Computed values

Al₂Nb₃Pt₄ (C2/m, no. 12)
functional: DFT (r2SCAN)
total DOS at the Fermi energy calculated with SOC: 0.36 per eV per atom
cohesive energy including spin-orbit coupling: 6.04 eV/atom

Au₆Mg₃Sr₂ (R-3c, no. 167)
functional: DFT (r2SCAN)
total DOS at the Fermi energy calculated with SOC: 0.36 per eV per atom